With DFT (PBEsol), we obtain for a neutral vacant Hf site (Va<sub>Hf</sub>) in ordered Hf<sub>0.5</sub>Ti<sub>0.5</sub>O<sub>2</sub> (P2<sub>1</sub>/m) (24 atoms per supercell, pure elements as reference) (remark: doubtful) a defect formation enthalpy ΔH<sub>f</sub> of 13.44 eV.
With DFT-LDA, we obtain for a neutral Se vacancy in Mo2S3Se (P3m1) (24-atom cell, from the pure elements) (remark: doubtful: it includes the strain energy of another functional's geometry) a defect formation enthalpy ΔH<sub>f</sub> of 2.81 eV.
With LAK, we obtain for a neutral vacant I site (Va<sub>I</sub>) (site 2 of 2) in TlPbI<sub>3</sub> (thallium lead triiodide) (Cmcm) (30 atoms per supercell, pure elements as reference) (remark: doubtful: it includes the strain energy of another functional's geometry) a defect formation enthalpy ΔH<sub>f</sub> of 2.48 eV.
Calculations on a neutral Na vacancy in O3-NaRhO2 (R-3m) (28-atom cell, from the pure elements) with SevenNet-0 (machine-learned potential) yield a defect formation enthalpy ΔH<sub>f</sub> of 1.90 eV.
With revTPSS, we obtain for a neutral Si-on-Ge antisite in GeSi2N4 (I-42d) (28-atom cell, from the pure elements) (remark: doubtful: it includes the strain energy of another functional's geometry) a defect formation enthalpy ΔH<sub>f</sub> of -2.44 eV.
With DFT (PBEsol), we obtain for a neutral Hf vacancy in HfTiIr2Si4 (Pm) (32-atom cell, from the pure elements) a defect formation enthalpy ΔH<sub>f</sub> of 1.27 eV.
With DFT (PBEsol), we obtain for a neutral Ti-on-Zr antisite defect (Ti<sub>Zr</sub>) (site 1 of 2) in ordered Hf<sub>0.25</sub>Zr<sub>0.5</sub>Ti<sub>0.25</sub>O<sub>2</sub> (Cmm2) (24 atoms per supercell, pure elements as reference) (remark: doubtful: it includes the strain energy of another functional's geometry) a defect formation enthalpy ΔH<sub>f</sub> of 1.64 eV.
With PET-OMAD-S (machine-learned potential), we obtain for a neutral S vacancy (site 3 of 3) in Sn2S3Te (P3m1) (24-atom cell, from the pure elements) (remark: doubtful: it includes the strain energy of another functional's geometry) a defect formation enthalpy ΔH<sub>f</sub> of 1.56 eV.